According to r2SCAN+rVV10, silver magnesium aluminum telluride (AgMg2AlTe4) (I-42m) has a net moment of 0.00 μB per atom.
At the DFT-r2SCAN level, the (100) surface plane of zinc hafnium nitride (ZnHf6N3) (P2_1/m) shows a work function of 3.82 eV.
At the DFT-r2SCAN level, Zn2SiS4 (I-42m) shows a calculated band gap of 3.43 eV.
According to DFT-PBEsol, Sc5GeTe4 (I4/m) has a net moment of 0.00 μB per atom.
According to DFT-r2SCAN, CaCu2Sn2 intermetallic (C2/m) has a volume of 21.1 Å³ per atom.
At the DFT-r2SCAN level, Na2GeS3 (P2_1/c) shows an energy of formation of -1.00 eV per atom.
At the DFT-r2SCAN level, RhPSe (P2_13) shows a density of 7.15 g/cm³, an energy above competing phases of 20 meV/atom and a cohesive energy of 4.52 eV/atom. Experiment gives RhPSe (P213) a density of 7.26 g/cm³ (pyrite type, 298 K, ordered, X-ray density).
At the the study of adsorption in HSE06 (starting from r2SCAN's structures) level, the (010) surface plane of Hf5Sn2 intermetallic (Cmcm) shows an adsorption energy of H by HSE06 of -0.312 eV.
According to r2SCAN, against HSE06's band edges, Ge substituting for Ga (GeGa) in silver zinc gallium sulfide (AgZn3GaS5) (P1) has a defect's donor level, below the conduction-band bottom of 1.01 eV and a defect's deepest level, from the nearer band edge of 1.01 eV.
At the the study of a defect (r2SCAN, against HSE06's band edges) level, a F interstitial defect (F_{i}) in ordered CuAlSe1.5S0.5 (C2) shows a defect's formation energy in mid-gap, under the growth that favours it of 0.92 eV and an interstitial's formation energy in mid-gap, from its element of -3.38 eV.
According to the study of doping limits (r2SCAN+rVV10, against HSE06's band edges), α-ZnP2 (P43212) has a n-type doping limit below the conduction-band bottom of -0.37 eV, a p-type doping limit above the valence-band top of -0.32 eV and a higher doping limit of -0.32 eV.
According to a learned potential, on slabs that it relaxed and DFT didn't, calcium iron chromium oxide (Ca4Fe3CrO10) (P2_1/c) has a mean surface energy of the equilibrium shape, from slabs that a learned potential relaxed and DFT didn't of 1.48 J/m², a share of the equilibrium shape on its main form of face, from slabs that a learned potential relaxed and DFT didn't of 19 %, a flatness of the equilibrium shape, from slabs that a learned potential relaxed and DFT didn't of 1.02, an elongation of the equilibrium shape, from slabs that a learned potential relaxed and DFT didn't of 1.086 and a sphericity of the equilibrium shape, from slabs that a learned potential relaxed and DFT didn't of 0.97.
At the DFT-r2SCAN level, potassium orthovanadate (K3VO4) (I-42m) shows an energy of formation of -2.30 eV per atom.
At the DFT-HSE06 level, TlBS2 (R-3m) shows a calculated least direct gap of 2.63 eV.
According to DFT-r2SCAN, titanium ruthenium oxide (TiRu7O16) (Immm) has a calculated band gap of 0.00 eV.
At the DFT-r2SCAN level, the (210) surface plane of lead lanthanum iodide (PbLa3I3) (I4_132) shows a surface energy of 0.45 J/m².